DFT results

We ran PET-MAD-S 1.6 (machine-learned potential) on triclinic cesium magnesium beryllium bromide CsMgBeBr₅ (#1) and found that its VRH shear modulus G is 4.50 GPa, its polycrystalline Young's modulus (Hill) is 11.62 GPa, its Voigt-Reuss-Hill Poisson ratio ν_VRH is 0.292, its polycrystalline longitudinal sound velocity is 2.082 km/s, its S-wave velocity of the polycrystalline material is 1.128 km/s and its elastic-constant Debye temperature T_D is 116.6 K.

When triclinic TlTeS (#1) ((001) plane strained biaxially by +2.25%) is calculated with DFT-r2SCAN, the cell volume per atom is 32.6 Å³/atom.

We ran SOGGA on CuIn2BiSe2 (I-4m2) and found that its cell volume per atom is 27.9 Å³/atom.

When tetragonal hafnium zirconium gallium antimonide HfZr₃Ga₄Sb₄ (#107) is calculated with DFT-r2SCAN, the cell volume per atom is 21.7 Å³/atom.

We ran DFT-PBEsol on tetragonal rubidium barium magnesium antimonide Rb₂BaMgSb₂ (#115) and found that its CBM effective mass is 0.14 m0.

When K2MgGeSe4 (I-42m) (+1.2% biaxial strain in the (110) plane) is calculated with RS-DDH, the calculated band-gap energy is 3.41 eV.

When tetragonal Sc₃Pd₂Ag intermetallic (#123) is calculated with DFT-r2SCAN, the density ρ is 6.795 g/cm3, the average nearest-neighbor distance is 2.868 Å, the unit cell dimension a is 3.325 Å, the lattice constant c is 10.07 Å and the avg. NN distance at the Ag site (8 neighbors) is 2.963 Å.

When monoclinic Hf₂ZrIr₆Pt₃ intermetallic (#12) ((001) plane strained biaxially by -1.5%) is calculated with MS-B86bl, the DOS within ~0.4 eV of E_F is 0.452 states/eV per atom, the strain energy E_s is 15.01 meV per atom and the mean in-plane stress σ_∥ (positive = tensile) is -10.79 GPa.